Simulation summary

monoclinic HfO2 (P21/c), Mo on Hf's site, charge 0, spin 1, about C1 symmetry, nucleus: O with 1 Mo at 2.01 Å and 2 Hf at 2.06 to 2.15 Å, 2.01 Å from the atom with the most spin
functional: r2SCAN on HSE06 geometries
nuclear quadrupole coupling constant of ¹⁷O: -2.24 MHz
Voronoi spin population of the atom: 0.053 electrons

corundum (aluminum(III) oxide), defect pair of a C-on-O substitution and an O vacancy defect (C_{O}–Vac_{O}), charge +1, spin 1/2, about C1 symmetry, nucleus: O with 4 Al at 1.86 to 1.98 Å, 2.79 Å from the atom with the most spin
functional: r2SCAN on HSE06 geometries
nuclear quadrupole coupling constant of ¹⁷O: 2.20 MHz
Voronoi spin population of the atom: 0.036 electrons

α-quartz silicon(IV) oxide, defect pair of a F-on-O substitution and a Sn-on-Si substitution (F_{O}–Sn_{Si}), charge 0, spin 1/2, about C1 symmetry, nucleus: O with 1 Si at 1.59 Å and 1 Sn at 1.93 Å, 1.93 Å from the atom with the most spin
functional: r2SCAN on HSE06 geometries
nuclear quadrupole coupling constant of ¹⁷O: -5.04 MHz
Voronoi spin population of the atom: 0.108 electrons

wurtzite ZnO (P63mc), vacancy of O next to a vacancy of Zn, charge +1, spin 1/2, about C1 symmetry, nucleus: O with 4 Zn at 1.96 to 1.98 Å, 3.02 Å from the atom with the most spin
functional: r2SCAN on HSE06 geometries
nuclear quadrupole coupling constant of ¹⁷O: -0.59 MHz
Voronoi spin population of the atom: 0.036 electrons

InGaZnO4 (P2/m), Au on Ga's site, Ga and Zn ordered in rows, charge +1, spin 1/2, about Cs symmetry, nucleus: O with 1 Ga at 1.85 Å, 1 Au at 1.99 Å and 1 Zn at 2.04 Å, 3.42 Å from the atom with the most spin, mean of 2 alike
functional: DD-PBE0 on HSE06 geometries
remark: the sign means little, as η is near 1
nuclear quadrupole coupling constant of ¹⁷O: -7.43 MHz